DFT results

| compound | space group | theory | electric field gradient Vzz at Ca [×10²¹ V/m²] | electric field gradient asymmetry η at the calcium nucleus | magnitude of the Ca quadrupole coupling constant [MHz] | position of the highest-frequency peak in the calcium NQR spectrum [MHz] | electric field gradient Vzz at Cu [×10²¹ V/m²] | electric field gradient asymmetry η at the copper nucleus |
|---|---|---|---|---|---|---|---|---|
| CaCuAs2O7 | #14 | r2SCAN+U | 2.84 | 0.91 | 2.80 | 0.546 | -18.2 | 0.33 |